{"formula": "tetragonal BaTiO3", "sg": "P4mm", "case": "hafnium substitutional on titanium, doped with 25% hafnium", "xc": "HSE06", "lattice constant a [Å]": 4.015, "lattice constant c [Å]": 4.077, "mean distance from the doped site to its 6 nearest neighbours [Å]": 2.074, "change in volume per atom [%]": 2.264}
{"formula": "tetragonal Y3RhZn2", "sg": "P4/mmm", "case": "cobalt substitutional on rhodium, 1 out of 4", "xc": "r2SCAN", "lattice constant a [Å]": 3.509, "lattice constant c [Å]": 10.58, "mean distance from the doped site to its 8 nearest neighbours [Å]": 2.984, "change in volume per atom [%]": -0.015}
{"formula": "tetragonal PdNiGe", "sg": "P4/nmm", "case": "platinum substitutional on nickel, 1 out of 8", "xc": "r2SCAN", "lattice constant a [Å]": 3.638, "lattice constant c [Å]": 6.256, "mean distance from the doped site to its 8 nearest neighbours [Å]": 2.536, "change in volume per atom [%]": 2.276}
{"formula": "BSe", "case": "silicon substitutional on boron in a sheet, 1 out of 32", "xc": "r2SCAN", "lattice constant a [Å]": 3.260, "height between the outermost atoms [Å]": 3.738, "mean distance from the doped site to its nearest neighbour [Å]": 1.942, "change in area per atom [%]": 1.040}
{"formula": "Cu2CdGeS3Se", "sg": "Cm", "xc": "r2SCAN", "lattice constant a [Å]": 7.871, "lattice constant b [Å]": 7.862, "lattice constant c [Å]": 6.582}
{"formula": "tetragonal Ti2NbMn3", "sg": "P4/mmm", "xc": "r2SCAN", "remark": "doubtful", "lattice constant a [Å]": 3.033, "lattice constant c [Å]": 9.114}
{"formula": "211 MAX phase Ti2AlC", "case": "cobalt substitutional on titanium, 1 out of 16", "xc": "r2SCAN", "lattice constant a [Å]": 3.033, "lattice constant c [Å]": 13.64, "mean distance from the doped site to its 3 nearest neighbours [Å]": 2.035, "change in volume per atom [%]": -1.926}
{"formula": "trigonal RaCa2As2", "sg": "P-3m1", "xc": "HSE06", "lattice constant a [Å]": 4.916, "lattice constant c [Å]": 8.195, "density [g/cm³]": 4.415, "mean distance to the nearest neighbour [Å]": 3.081, "shortest distance between two atoms [Å]": 2.961}
{"formula": "Mo3VS6Se2", "sg": "P-6m2", "xc": "rVV10", "lattice constant a [Å]": 3.248, "lattice constant c [Å]": 25.09}
{"formula": "monoclinic Hf3PtSe8", "sg": "C2/m", "xc": "HSE06+D3", "lattice constant a [Å]": 14.20, "lattice constant b [Å]": 3.728, "lattice constant c [Å]": 12.56, "density [g/cm³]": 7.605, "mean distance to the nearest neighbour [Å]": 2.601, "β of the conventional cell [°]": 116.5}
{"formula": "MgHg3S4", "sg": "P-4m2", "xc": "HSE06", "lattice constant a [Å]": 4.157, "density [g/cm³]": 6.226, "mean distance to the nearest neighbour [Å]": 2.525, "mean distance from Hg to its 4 nearest neighbours [Å]": 2.565}
{"formula": "tetragonal MnPd3Ga2", "sg": "P4/mmm", "xc": "r2SCAN", "lattice constant a [Å]": 3.131, "lattice constant c [Å]": 8.966, "density [g/cm³]": 9.705, "mean distance to the nearest neighbour [Å]": 2.648, "shortest distance between two atoms [Å]": 2.623}
{"formula": "WGe2", "sg": "I4/mmm", "case": "As substituting for Ge, 1 in 18", "xc": "r2SCAN", "lattice constant a [Å]": 3.322, "lattice constant c [Å]": 8.206, "mean distance from the doped site to its 10 nearest neighbours [Å]": 2.730, "change in volume per atom [%]": 0.234}
{"formula": "Hf3Ti7Ga3Sb3", "sg": "P-62m", "case": "As substituting for Sb, 1 in 6", "xc": "r2SCAN", "lattice constant a [Å]": 7.921, "lattice constant c [Å]": 5.334, "mean distance from the doped site to its 11 nearest neighbours [Å]": 2.816, "change in volume per atom [%]": -1.397}
{"formula": "tetragonal Ta2Co", "sg": "I4/mcm", "case": "silicon substitutional on cobalt, 1 out of 8", "xc": "r2SCAN", "lattice constant a [Å]": 6.104, "lattice constant c [Å]": 4.967, "mean distance from the doped site to its 10 nearest neighbours [Å]": 2.613, "change in volume per atom [%]": 0.835}
{"formula": "monoclinic IrRh2Co4", "sg": "C2/m", "case": "nickel substitutional on rhodium, 1 out of 10", "xc": "PBEsol", "lattice constant a [Å]": 8.484, "lattice constant b [Å]": 2.597, "lattice constant c [Å]": 7.578, "mean distance from the doped site to its 12 nearest neighbours [Å]": 2.538, "change in volume per atom [%]": -0.760}
{"formula": "wurtzite-stannite Cu2HgSiS4", "case": "gallium substitutional on copper, 1 out of 8", "xc": "r2SCAN", "lattice constant a [Å]": 7.949, "lattice constant b [Å]": 6.360, "lattice constant c [Å]": 6.254, "mean distance from the doped site to its 4 nearest neighbours [Å]": 2.326, "change in volume per atom [%]": 2.847}
{"formula": "orthorhombic Pt3Au", "sg": "Pmmm", "xc": "r2SCAN", "lattice constant a [Å]": 2.815, "lattice constant b [Å]": 4.000, "lattice constant c [Å]": 5.617, "density [g/cm³]": 20.54, "mean distance to the nearest neighbour [Å]": 2.767, "shortest distance between two atoms [Å]": 2.730}
{"formula": "rhombohedral Ag2TcI6", "sg": "R-3", "case": "rhenium substitutional on technetium, 1 out of 4", "xc": "r2SCAN+rVV10", "lattice constant a [Å]": 7.281, "lattice constant c [Å]": 19.45, "mean distance from the doped site to its 6 nearest neighbours [Å]": 2.733, "change in volume per atom [%]": 4.582}
{"formula": "tetragonal YSc6Se8", "sg": "I4/mmm", "xc": "r2SCAN", "lattice constant a [Å]": 7.739, "lattice constant c [Å]": 10.92}
{"formula": "wolframite-type NiMoO4", "case": "antimony substitutional on nickel, 1 out of 4", "xc": "r2SCAN", "lattice constant a [Å]": 4.689, "lattice constant b [Å]": 5.665, "lattice constant c [Å]": 4.979, "mean distance from the doped site to its 6 nearest neighbours [Å]": 2.145, "change in volume per atom [%]": 4.917}
{"formula": "monoclinic PtNi3Ge4", "sg": "Pm", "xc": "r2SCAN", "lattice constant a [Å]": 5.407, "lattice constant b [Å]": 3.517, "lattice constant c [Å]": 5.936, "density [g/cm³]": 9.733, "mean distance to the nearest neighbour [Å]": 2.368, "β of the conventional cell [°]": 90.11}
{"formula": "hexagonal Ti3Se4", "sg": "P63/m", "case": "hafnium substitutional on titanium, 1 out of 12", "xc": "r2SCAN", "lattice constant a [Å]": 9.913, "lattice constant c [Å]": 3.599, "mean distance from the doped site to its 6 nearest neighbours [Å]": 2.647, "change in volume per atom [%]": 1.286}
{"formula": "monoclinic Cd2Zn5S7", "sg": "Cm", "xc": "r2SCAN", "lattice constant a [Å]": 12.96, "lattice constant b [Å]": 3.888, "lattice constant c [Å]": 11.76}